Crystal; Symmetry; Case; Method; Remark; Result
Ti-W-Zn compound Ti3WZn2; P4/mmm; substitutional Ga impurity at the Zn site, 1 in 8; r²SCAN; -; "lattice parameter along the a axis 3.188 Å; lattice constant c 9.237 Å; average distance from the dopant site to its 14 nearest neighbors 2.926 Å; relative change in volume per atom 0.137 %"
Hf8Zr2C7N; Pm; middle pair; r²SCAN; -; minimum N–N separation 4.603 Å
yttrium lutetium oxide (YLuO3); R-3; (0001) surface, 9.9 Å film; PBEsol; -; EA 1.17 eV
hafnium platinum sulfide (Hf3PtS8); -; neutral S vacancy (site 1 of 4) in a sheet, 36-atom cell, from the pure elements; MACE-MPA-0 (machine-learned potential); -; E_f 1.25 eV
Zr3S5Te; P31m; -; rVV10; -; "C13 9.34 GPa; C33 34.52 GPa; C44 8.36 GPa; ν_VRH 0.237"
AuAl; P63/mcm; (0001) surface, 7.1 Å film; r²SCAN; -; vacuum work function 4.65 eV
lanthanum yttrium sulfide (La6YS8); I4/mmm; -; r²SCAN; -; "lattice parameter along the a axis 8.281 Å; lattice constant c 11.71 Å"
Hg2Zn2SeTe3; P3m1; neutral Zn vacancy (site 2 of 2), 32-atom cell, from the pure elements; rev-vdW-DF2; doubtful: it includes the strain energy of another functional's geometry; E_f 1.84 eV
Ir-Pt compound Ir2Pt; I4/mmm; (100) surface, 5.5 Å film; PBEsol; -; vacuum work function 5.24 eV
strontium platinum copper silicide (SrPt2CuSi2); P-3m1; (10-10) surface, 7.2 Å film; r2SCAN+SOC; -; D(E) averaged from about 0.2 eV below to about 0.2 eV above EF 0.474 states/eV per atom
Fe-Ni compound Fe3Ni; R-3m; (0001) surface, 4.8 Å film; PBEsol; -; specific surface energy 2.87 J/m2
Sr-Zn-In-Ga compound Sr2Zn2In3Ga3; C2; -; r2SCAN+SOC; -; cell volume per atom 23.4 Å^3/atom
Cd5ZnSe3S3; Pm; -; PBEsol; -; average distance from S to its 4 nearest neighbors 2.515 Å
ZrNb2Mo2; -; (001) film, about 9 Å thick (on the ordered crystal's own axes); HSE06; -; vacuum work function 4.55 eV
lacunar spinel V4GeSe8; -; -; PBEsol; -; cell volume per atom 19.4 Å^3/atom
La-Au-Zn compound La8AuZn2; C2/m; (100) surface, 9.0 Å film; r²SCAN; -; specific surface energy 0.92 J/m2
Hf-Pd-Sn compound HfPd9Sn2; P4/mmm; substitutional Bi impurity at the Sn site, 1 in 4; PBEsol; -; substitutional energy 1.23 eV
MnOF2; P2_1/c; -; PBEsol; -; net magnetic moment μ 1.00 μB/atom
magnesium lanthanum yttrium oxide (MgLa2YO); P4/mmm; neutral La vacancy, 30-atom cell, from the pure elements; PET-MAD-S 1.6 (machine-learned potential); -; E_f 1.66 eV
K2Pb2O3; I213; Cl substituting for O, 1 in 12; SevenNet-0 (machine-learned potential); -; substitutional energy 0.47 eV
calcium yttrium zirconium nitride (CaY3Zr2N6); C2/m; (100) surface, 21.3 Å film; PBEsol; -; specific surface energy 1.33 J/m2
Ti-Nb-Mn compound Ti2NbMn3; P4/mmm; -; revTPSS; -; D(E) averaged from about 0.4 eV below to about 0.4 eV above EF 1.011 states/eV per atom
HgAg2GeS2Te2; Fmm2; (110) surface, 12.0 Å film; PBEsol; -; calculated E_gap 1.03 eV
Sr-Hf-Cu-Al compound SrHfCu4Al2; P-6m2; neutral Sr vacancy, 32-atom cell; r2SCAN+D3(BJ)-ATM; -; D(E) averaged from about 0.4 eV below to about 0.4 eV above EF 0.438 states/eV per atom